First-principles data

monoclinic GeSi5C5Sn (space group Pm), substitutional phosphorus impurity at the tin site, substituted fraction x = 1/4 / PBEsol / density of states within about 0.4 eV of the Fermi energy: 0.113 states/eV per atom
rhombohedral barium titanium oxide Ba3Ti4O9 (space group R-3m), substitutional cesium impurity at the barium site (12-fold site), substituted fraction x = 1/6 / PBEsol / density of states within about 0.4 eV of the Fermi energy: 0.453 states/eV per atom / DOS spin polarization near EF: 15.45 % / cell spin magnetic moment: 4.304 μ_B / max. atomic spin moment ms: 0.469 μ_B
VWRu6 (space group P-6m2), neutral Ru vacancy (site 1 of 2), 24-atom cell / PBEsol / density of states within about 0.4 eV of the Fermi energy: 1.078 states/eV per atom
monoclinic Ag-Cu compound Ag2Cu7 (space group C2/m), neutral copper monovacancy (next to 4 Ag and 7 Cu), supercell size: 27 atoms / r2SCAN / density of states within about 0.4 eV of the Fermi energy: 0.289 states/eV per atom
hexagonal neptunium boride NpB2 (space group P6/mmm) / PBEsol+SOC / density of states within about 0.4 eV of the Fermi energy: 1.037 states/eV per atom / max. atomic spin moment ms: 1.337 μ_B / highest atom-resolved orbital moment mL in absolute value: 0.763 μ_B
monoclinic Ti2Nb4Mo8AlAg (space group C2/m) / HSE06 (remark: doubtful: the average over energy may be far from the value at the Fermi level itself, and can even change the other way) / density of states within about 0.4 eV of the Fermi energy: 0.740 states/eV per atom
cubic Zr-Ti-Mo-Ir compound ZrTiMoIr (space group F-43m), neutral interstitial hydrogen, supercell size: 32 atoms / MS-B86bl / density of states within about 0.4 eV of the Fermi energy: 0.692 states/eV per atom
Mg2In3MnS8 (space group R-3m) / r2SCAN / density of states within about 0.4 eV of the Fermi energy: 0.145 states/eV per atom / DOS spin polarization near EF: 99.69 % / max. atomic spin moment ms: 4.004 μ_B
rhombohedral Ba-Pd-Cu-Al compound Ba2PdCuAl6 (space group R-3m), substitutional calcium impurity at the barium site, substituted fraction x = 1/8 / r2SCAN / density of states within about 0.4 eV of the Fermi energy: 0.270 states/eV per atom
hexagonal Ba-Cu-Zn compound Ba2CuZn (space group P63/mmc), substitutional cadmium impurity at the copper site, substituted fraction x = 1/8 / PBEsol / density of states within about 0.4 eV of the Fermi energy: 0.851 states/eV per atom
tetragonal Co-Pt-Ni-Al compound CoPtNi3Al5 (space group P4mm), substitutional mercury impurity at the aluminum site (site 5 of 5), substituted fraction x = 1/20 / rev-vdW-DF2 / density of states within about 0.4 eV of the Fermi energy: 0.472 states/eV per atom
rhombohedral Sc8As3PSe4 (space group R-3m) / HISS / density of states within about 0.4 eV of the Fermi energy: 0.316 states/eV per atom